Simulation summary

## ordered NiGe0.5Si0.5 [P21]
PBE results
DOS near EF (about ±0.4 eV): 0.442 states/eV per atom

## ordered Zr0.5Ti0.5NbSi2 [Pmmm], 1:1 superlattice
PBE results
mean Zr–neighbor distance (12 nearest neighbors): 2.893 Å

## AlGaP2 [P-4m2], 1 + 1 superlattice
LAK results
θD from elastic constants: 519.7 K

## InTe, sheet, two layers, turned 180°, Te over a hollow
PBE+D3(BJ) results
electron affinity (EA): 4.07 eV

## MoS2, two-dimensional structure, bilayer, 0° twist, S at the hollow site
optB86b-vdW results
remark: doubtful
ionisation energy: 5.50 eV

## SnSSe [C2/m]
PBE+D3(BJ) results
lattice constant a: 13.48 Å
lattice constant b: 3.758 Å
c: 6.492 Å
theoretical density: 5.280 g/cm^3
average nearest-neighbor distance: 2.629 Å
β (conventional cell): 118.5 °

## Ta2NbVC2 [P3m1], 1:1 superlattice
PBEsol results
remark: doubtful: it includes the strain energy of another functional's geometry
formation energy per atom: -0.57 eV atom⁻¹

## WS2, two-dimensional structure, two monolayers in the same orientation, sulfur above sulfur
r2SCAN+rVV10+SOC results
ionisation energy: 5.68 eV

## NbSiCSn [Pmn21]
SCAN results
DOS near EF (about ±0.4 eV): 0.438 states/eV per atom

## CaCl2, two-dimensional structure
PBEsol+D3(BJ) results
electron affinity (EA): 2.50 eV

## SnZnSe2, two-dimensional structure, 2L, parallel, top-layer Se over bottom-layer Zn
PBE+D3 results
interlayer binding energy Eb of the two sheets: 0.299 J/m2

## InGaSe2, sheet, two layers, turned 180°, Se over Ga
PBE+D3(BJ) results
theoretical E_gap: 1.05 eV

## ordered In0.5Ga0.5S0.5Se0.5, two-dimensional structure, bilayer, 180° twist, Se above a hollow site
PBEsol+D3 results
interlayer binding energy Eb of the two sheets: 0.307 J/m2

## VWSi2C4 [P3m1], 2:2 superlattice
PET-MAD-S 1.6 (machine-learned potential) results
formation energy per atom: 0.09 eV atom⁻¹

## Sb2SeTe2, two-dimensional structure, two monolayers in the same orientation, tellurium above tellurium
HSE06@PBE results
theoretical direct band gap: 0.640 eV

## BaSrHfSnO6 [R-3m], 2:2 superlattice
SevenNet-0 (machine-learned potential) results
mean atomic volume: 14.4 Å³ per atom

## TiNbRe2 [C2/m]
r2SCAN results
DOS near EF (about ±0.4 eV): 0.583 states/eV per atom

## ordered W0.5Mo0.5Se2 [P-6m2]
PBE+D3(BJ) results
formation energy per atom: -0.62 eV atom⁻¹

## ordered In0.5Ga0.5Sb [P3m1], 1:1 superlattice
PET-MAD-S 1.6 (machine-learned potential) results
polycrystalline shear wave velocity: 2.105 km/s
θD from elastic constants: 219.6 K

## PbCdSeS [R3m]
PET-OMAD-S (machine-learned potential) results
mean atomic volume: 23.8 Å³ per atom

## BiSbSeTe2, two-dimensional structure, 2L, parallel, top-layer Te over bottom-layer Se
r2SCAN+rVV10 results
remark: doubtful
electron affinity (EA): 4.43 eV

## ordered Cd0.25Mg0.25Zn0.5Se [P-42m]
PET-MAD-S 1.6 (machine-learned potential) results
formation energy per atom: -0.98 eV atom⁻¹

## FeMoCo3Pt3 [P-4m2], 1:1 superlattice
r2SCAN results
remark: doubtful: it includes the strain energy of another functional's geometry
formation energy per atom: -0.14 eV atom⁻¹

## TaAsP [P4/mmm], 1:1 superlattice
PBE results
formation energy per atom: -0.34 eV atom⁻¹

## ordered Si0.375Ge0.375Sn0.25 [Pc], 2:2 superlattice
PBEsol results
DOS near EF (about ±0.4 eV): 0.132 states/eV per atom

## Sb2Se3, two-dimensional structure, bilayer, parallel stacking, Se above subsurface Se
PBE0@PBE results
remark: doubtful: the step to a band edge, which was taken from another method's bands, may not hold here
theoretical direct band gap: 0.944 eV

## MnCoAs2P2 [P2/m], 1:1 superlattice
LDA (VWN) results
DOS near EF (about ±0.4 eV): 0.467 states/eV per atom
spin polarization ratio near the Fermi energy: -30.65 %
maximum spin magnetic moment on a single atom: 0.509 Bohr magnetons

## NbWCN [Pmm2]
r2SCAN results
theoretical density: 11.78 g/cm^3
average nearest-neighbor distance: 2.209 Å
lattice constant a: 2.855 Å
lattice constant b: 2.937 Å
c: 10.18 Å
mean Nb–neighbor distance (6 nearest neighbors): 2.227 Å

## BaPbHfSnO6 [P4/mmm], 2:2 superlattice
vdW-DF-cx results
conduction-band effective mass: 0.40 m_0

## ordered Hf0.5Zr0.5MoN2 [P-6m2], 1:1 superlattice
PET-MAD-S 1.6 (machine-learned potential) results
mean atomic volume: 11.0 Å³ per atom

## WSeTe, two-dimensional structure, 2L, parallel, top-layer Se over bottom-layer Te
rev-vdW-DF2 results
remark: doubtful
ionisation energy: 4.25 eV

## HfWN2 [P-3m1]
r2SCAN results
DOS near EF (about ±0.4 eV): 0.262 states/eV per atom